{"compound": "amorphous SiO2 surface with 4.1 OH groups per nm²", "system": "band of the antisymmetric Hf-O stretch of OH bonded to Hf (mixed with the motion of the slab's own bonds; one mode per cell) at the reacting site before the step O-H* + O-Hf(OH)3* → (O)2Hf(OH)2* + H2O (earlier: HfCl4 binds at O-H and loses Cl as HCl, then H2O replaces the grafted group's Cl with OH, releasing HCl (three times)), 1.5 nm² supercell", "method": "rev-vdW-DF2", "remark": "not checked against measurements; one small patch, and a learned potential made the glass; less sure, as it couples to atoms that were held", "infrared intensity (per cell, field normal to the surface) [km/mol]": 7.8}
{"compound": "hydrogen-terminated silicon (100)-(2×1) with one hydrogen atom at each end of every dimer", "system": "band of the rock of CH3 bonded to C (mixed with the rock of CH2 bonded to two C; rock of CH2 bonded to C and Si; one mode per cell) at the reacting site after the step Si-H* + Si(nPr)Cl3 → Si-Si(nPr)Cl2* + HCl, 1.2 nm² supercell", "method": "rev-vdW-DF2", "remark": "not checked against measurements; the product may have lower forms", "infrared intensity (per cell, field normal to the surface) [km/mol]": 0.9}
{"compound": "β-phase Si3N4 (0001) surface with areal densities of 6.0 NH2/nm² and 6.0 NH/nm²", "system": "band of the twist of NH2 bonded to Ru and Si (mixed with the rock of CH3 bonded to C; 2 modes per cell) at the reacting site after the step Ru(dmbd)(CO)3 → Ru(dmbd)(CO)2* + CO (dmbd = 2,3-dimethylbutadiene), 1.5 nm² supercell", "method": "r2SCAN+rVV10", "remark": "not checked against measurements; the product may have lower forms", "infrared intensity (per cell, field normal to the surface) [km/mol]": 16}